Computed values

- amorphous ternary oxide containing gallium and zinc in a mole ratio of 5 to 1, Ga atom (bonded to 4 O; 3.06 Å from the defect) at interstitial H (charge +1; as a hydroxyl; nearest metals Ga at 2.5 Å, Ga at 2.6 Å, Ga at 3.1 Å, Ga at 3.4 Å and Ga at 3.5 Å): r2SCAN (remark: not checked against measurements; a learned potential made the glass; without the cell's charged background, about 0.2 eV higher per unit of positive charge; with the core hole its sign may differ) Ga 1s BE shift (initial state only) vs. mean Ga BE of the defect-free film 0.17 eV, initial-state contribution to the Ga 1s binding energy shift, referenced to the same atom with no defect present 0.11 eV
- reaction Al(dmap)(CH3)2* → Al(dmap)(CH3)* + CH3* on Al-terminated Ni2Al3(10-11), dmap: 1-dimethylamino-2-propoxide: optB88-vdW//rev-vdW-DF2 (remark: the same calculation in rev-vdW-DF2 missed its lab check; the saddle has no imaginary mode on a rigid slab) activation barrier relative to the adsorbed reactant 0.37 eV, apparent activation energy relative to the gas-phase reactant -1.31 eV